When Mg on B's site next to O on N's site in h-BN (P63/mmc) (at the measured lattice, charge -1, spin 1/2, about Cs symmetry, nucleus: Mg with 3 N at 1.92 to 2.29 Å and 1 O at 2.01 Å, part of the defect, 2.39 Å from the atom with the most spin) is calculated with PBEsol on HSE06 geometries (remark: the isotropic part lacks core polarization), the ²⁵Mg Fermi contact term a_iso is -47.4 MHz and the anisotropic ²⁵Mg hyperfine coupling constant b (A∥ = a + 2b) is -3.57 MHz. We ran r²SCAN on HSE06 geometries on Al on Mg's site next to a vacancy of Mg in MgO (Fm-3m) (charge 0, spin 1/2, about Cs symmetry, nucleus: Mg with 6 O at 2.03 to 2.15 Å, 2.15 Å from the atom with the most spin, mean of 2 alike) (remark: HSE06, which gave the structure, may spread the hole too far; its structure isn't quite that of the measured centre; the isotropic part lacks core polarization) and found that its ²⁵Mg Fermi contact term a_iso is 2.07 MHz and its anisotropic ²⁵Mg hyperfine coupling constant b (A∥ = a + 2b) is -0.14 MHz. We ran DFT-HSE06 on Mg on Ti's site next to Mg on Ti's site in rutile TiO2 (P42/mnm) (charge -1, spin 1/2, about C1 symmetry, nucleus: Mg with 6 O at 1.98 to 2.25 Å, part of the defect, 2.96 Å from the atom with the most spin) (remark: this charge is never the stable one; the isotropic part lacks core polarization) and found that its ²⁵Mg Fermi contact term a_iso is -0.66 MHz and its anisotropic ²⁵Mg hyperfine coupling constant b (A∥ = a + 2b) is -0.53 MHz. We ran DFT-HSE06 on a Mg-on-Si substitution complexed with a Sn-on-Si substitution in quartz (SiO2) (P3221) (charge -1, spin 1/2, about C1 symmetry, nucleus: Mg with 4 O at 1.82 to 2.01 Å, part of the defect, 2.01 Å from the atom with the most spin) (remark: HSE06, which gave the structure, may spread the hole too far; the isotropic part lacks core polarization) and found that its ²⁵Mg Fermi contact term a_iso is 3.72 MHz and its anisotropic ²⁵Mg hyperfine coupling constant b (A∥ = a + 2b) is -0.17 MHz.